Calculated properties

Within r2SCAN ΔSCF on r2SCAN+rVV10 geometries, a surface Hf atom (bonded to 6 O, and to O of the adsorbate; 1.9 Å below the adsorbate-free surface's top heavy atom; one of 2 alike) beside intact adsorbed tricarbonyl(2,3-dimethylbutadiene)ruthenium on HfO₂(1̄11) (monoclinic, hydroxylated, 2.3 terminal OH nm⁻² + 2.3 bridging OH nm⁻²) (adsorbed at a surface density of 0.76 × 10¹⁴ per cm²) (remark: its lab check passed, but had no case like this; its calibration, in a metal, may not carry over; less sure for a transition metal in a compound) is found to have a BE(Hf 4f7/2) relative to E_vac of the surface prior to adsorption (single-line experimental calibration) of 21.48 eV.